First-principles data

r2SCAN run on AlN (space group P63mc) doped with 1.3×10²¹ cm⁻³ Te (2.78% of the N sublattice), dopants neutral and periodically arranged, cell fixed at undoped r2SCAN, Wyckoff site symmetry m, no SOC (remark: not checked against measurements) finished: ΔE on doping (lowest sublevel of the split CB edge, majority spin) = -1.348 eV, lowest majority-spin CBM sublevel spectral weight = 16 %, majority-spin energy shift due to doping of the second-lowest-lying level of the split conduction band bottom = 0.011 eV, SW of the second-lowest conduction-band-edge sublevel, majority spin = 65 %
LAK on r2SCAN+rVV10 geometries run on 2H-WSe2 (P63/mmc) substitutionally doped with fluorine to 6.7×10²⁰ cm⁻³ (2.08% of the selenium sites), bulk layered material, dopants in the neutral charge state, periodically repeated, pristine-host r2SCAN+rVV10 cell, Cs (m) point symmetry at the dopant site, without SOC (remark: not checked against measurements; another form is close in energy, and other methods may prefer it) finished: ΔE on doping (lowest sublevel of the split CB edge, majority spin) = -0.006 eV, lowest majority-spin CBM sublevel spectral weight = 81 %, majority-spin energy shift due to doping of the second-lowest-lying level of the split conduction band bottom = 0.177 eV, SW of the second-lowest conduction-band-edge sublevel, majority spin = 7 %